formula & space group & system & functional & surface energy γ [J/m^2] \\
\hline
(001)-oriented ordered Mg0.8Zn0.2O surface & Immm & 22.4 Å thick film & PBEsol & 2.3 \\
(11-20)-oriented PbSnSeTe surface & R3m & 8.7 Å thick film & PBEsol & 0.3 \\